We ran r2SCAN+rVV10 on a surface Mo atom (bonded to 2 O and 10 Mo, and to O of the adsorbate; 1.1 Å below the adsorbate-free surface's top heavy atom) beside intact adsorbed MeCHO on 0.5 ML O(3-fold hollow)/Mo(110)-(2×1) (0.89 nm⁻² coverage) and found that its shortest Mo–O bond length is 2.05 Å, its longest Mo–O bond length is 2.08 Å, its length of the shortest molybdenum–molybdenum bond is 2.59 Å, its largest bonded Mo–Mo distance is 3.21 Å and its d(Mo–O_ads) is 2.20 Å.